DFT results

SevenNet-l3i5 (machine-learned potential) predicts that a neutral Te vacancy (next to 3 Mn) in a sheet of MnBi2Te4 (under +0.8% of biaxial strain in its plane, 28-atom cell, from the pure elements) has an E$_{f}$ of 1.20 eV.